{"compound": "cubic BAs", "space_group": "F-43m, No. 216", "system": "Cu substituting for B, total magnetization (μB): 1 for q = -1, 0 for q = -2", "method": "HISS", "remark": "such barriers missed their lab check, and real ones can be far lower", "Marcus capture barrier (electron capture at charge -1) [eV]": 1.61, "Marcus capture barrier (hole capture at charge -2) [eV]": 1.95}
{"compound": "beta-Si3N4", "space_group": "P6_3/m, No. 176", "system": "pair made of C substituting for Si and C substituting for Si, total magnetization (μB): 1 for q = -1, 0 for q = -2, metastable minimum for q = -1", "method": "DD-r2SCAN", "remark": "one charge is never the lowest (negative U); such barriers missed their lab check, and real ones can be far lower", "Marcus capture barrier (hole capture at charge -2) [eV]": 0.33}
{"compound": "cuprite (Cu2O)", "system": "H at an interstitial site, total magnetization (μB): 1 for q = 0, 0 for q = -1, metastable minimum for q = 0", "method": "DFT (r2SCAN)", "remark": "one vibration describes it poorly; other motions may carry the capture; the carrier changes its orbital on the way; such barriers missed their lab check, and real ones can be far lower", "Marcus capture barrier (hole capture at charge -1) [eV]": 0.12}
{"compound": "wurtzite AlN", "space_group": "P6_3mc, No. 186", "system": "pair made of an Al vacancy and Ca substituting for Al, total magnetization (μB): 0 for q = 0, 1 for q = -1", "method": "HISS", "remark": "a lower electronic state was found; such barriers missed their lab check, and real ones can be far lower", "Marcus capture barrier (electron capture at charge 0) [eV]": 1.67, "Marcus capture barrier (hole capture at charge -1) [eV]": 0.29}
{"compound": "rutile TiO2", "space_group": "P4_2/mnm, No. 136", "system": "Mn substituting for Ti, total magnetization (μB): 4 for q = +1, 3 for q = 0", "method": "hybrid DFT (HSE06)", "remark": "the same atoms are lower as another defect; depends on the cell's size; from an extrapolated curve; such barriers missed their lab check, and real ones can be far lower", "Marcus capture barrier (electron capture at charge +1) [eV]": 0.93}
{"compound": "α-quartz SiO2", "space_group": "P3_221, No. 154", "system": "pair made of H at an interstitial site and an O vacancy, total magnetization (μB): 0 for q = +1, 1 for q = 0", "method": "DD-r2SCAN", "remark": "one charge is never the lowest (negative U); other motions may carry the capture; one vibration describes it poorly; from an extrapolated curve; such barriers missed their lab check, and real ones can be far lower", "Marcus capture barrier (hole capture at charge 0) [eV]": 0.69}
{"compound": "cubic BN", "system": "B-on-N antisite defect, total magnetization (μB): 0 for q = +4, 1 for q = +3", "method": "hybrid DFT (HSE06)", "remark": "one charge is never the lowest (negative U); an unsure charge correction; such barriers missed their lab check, and real ones can be far lower", "Marcus capture barrier (electron capture at charge +4) [eV]": 1.62, "classical capture barrier from the configuration-coordinate curves (hole capture at charge +3) [eV]": 0.20, "Marcus capture barrier (hole capture at charge +3) [eV]": 0.15}
{"compound": "zinc-blende GaAs", "space_group": "F-43m", "system": "interstitial Fe, net spin 4 μB at charge +2 and 3 μB at charge +1, in a metastable form at charge +1", "method": "DFT (r2SCAN)", "remark": "such barriers missed their lab check, and real ones can be far lower", "Marcus capture barrier (electron capture at charge +2) [eV]": 0.80, "Marcus capture barrier (hole capture at charge +1) [eV]": 0.00}